- titanium disilicide (Fddd, orthorhombic), random distribution of titanium vacancies, c = 6.2/100 per lattice site, or 19% relative to Ti sites only: DFT-PBEsol shortest Ti–Ti distance 3.03 Å, minimum interatomic distance r_min for Ti-Si pairs 2.46 Å, shortest Si–Si distance 2.42 Å
- titanium trialuminide (I4/mmm, tetragonal), random substitution of aluminum by titanium, D0_22 phase, defects on 8% of Al sites, or 6.2 per 100 total sites: DFT-PBEsol shortest Ti–Ti distance 2.68 Å, minimum interatomic distance r_min for Ti-Al pairs 2.65 Å, shortest Al–Al distance 2.68 Å
- amorphous phase of Al2Ti, rapidly cooled from the liquid state: DFT-PBEsol (remark: a learned potential made the glass) minimum Ti–Ti interatomic distance 2.38 Å, shortest d(Ti–Al) 2.53 Å, minimum Al–Al interatomic distance 2.47 Å
- TiAl (P4/mmm), randomly placed Al atoms on Ti sites, 11.8 per 100 lattice sites, or 24% of the Ti sites: DFT-PBEsol shortest Ti–Ti distance 2.73 Å, minimum interatomic distance r_min for Ti-Al pairs 2.67 Å, shortest Al–Al distance 2.70 Å